Computed values

With PBEsol, we obtain for the (100) face of orthorhombic ordered W$_{0.5}$Mo$_{1.5}$N (space group Imm2, no. 44) (4.2 Å film) (remark: doubtful: it includes the strain energy of another functional's geometry) an E$_{surf}$ of 2.35 J m-2. With PET-OMat-S (machine-learned potential), we obtain for the (010) surface of orthorhombic NiGe (space group Pnma) (5.1 Å film) an E$_{surf}$ of 1.33 J m-2. Calculations on the (11$\bar{2}$0) face of rhombohedral ordered SnSe$_{0.5}$Te$_{0.5}$ (space group R$\bar{3}$m, no. 166) (6.5 Å film) with SevenNet-l3i5 (machine-learned potential) yield an E$_{surf}$ of 0.40 J m-2. Calculations on the (010) face of orthorhombic O$_5$Ta$_2$ (space group Cmmm, no. 65) (19.5 Å film) with PBEsol yield an E$_{surf}$ of 0.75 J m-2. With PBEsol, we obtain for the (11$\bar{2}$0) face of trigonal C$_2$SiW (space group P3m1, no. 156) (9.3 Å film) an E$_{surf}$ of 2.27 J m-2. Calculations on the (10$\bar{1}$0) face of hexagonal In$_5$Mg (space group P$\bar{6}$2m, no. 189) (5.0 Å film) with r2SCAN (remark: doubtful: it includes the strain energy of another functional's geometry) yield an E$_{surf}$ of 0.48 J m-2. Calculations on the (11$\bar{2}$0) face of rhombohedral Al$_2$O$_3$ (space group R$\bar{3}$, no. 148) (9.6 Å film) with PBEsol yield an E$_{surf}$ of 1.88 J m-2. Experimentally, Al2O3 (phase not stated) has a mean surface energy of 0.905 J/m² (polycrystal). With MACE-MPA-0 (machine-learned potential), we obtain for the (10$\bar{1}$0) face of rhombohedral AlCu (space group R$\bar{3}$m, no. 166) (4.8 Å film) an E$_{surf}$ of 0.99 J m-2.